* Fe4 Se5 (Cmcm): DFT-r2SCAN (remark: not the ground state; doubtful: it relaxed to a cell whose proportions differ from the given one's by over 8%) calculated band gap E_g 0.0 eV
* Pb1 Te2 Zn1 (R3m), +1% isotropic strain within the (0001) plane: HSE06+D3 calculated band gap E_g 1.1 eV